A free-standing 1.07 nm diameter [110] nanowire of RhSi (P213) (46 atoms per repeat, as Rh23Si23) was studied in PBEsol on rescaled r²SCAN geometries, where its density of states at the Fermi level equals 0.371 states/(eV atom).